Computed values

trigonal Ga5AlIn2As6Sb2 in P3m1 (middle pair) was studied in hybrid DFT (HSE06), where its theoretical maximum bandgap in the neighbourhood of the Fermi energy equals 0.349 eV and its theoretical HOMO-LUMO gap equals 0.349 eV.
Within HSE06+D3(BJ), substitutional titanium on the tantalum site (site 1 of 2) in 4Hc-tantalum diselenide (1 in 16) (remark: doubtful: it includes the strain energy of another functional's geometry) is found to have a substitution energy E_sub of -0.85 eV.
Within r2SCAN+SOC, the (10-10) facet of hexagonal Zn6HfSc2 in P6/mmm (6.4 Å film) is found to have a density of states within about 0.2 eV of the Fermi energy of 0.983 states/eV per atom.
Within r2SCAN+rVV10, Mn substituting for Au in Na3AuO2 in P42/mnm (1 in 8) (remark: doubtful: it includes the strain energy of another functional's geometry) is found to have a substitution energy E_sub of -1.10 eV.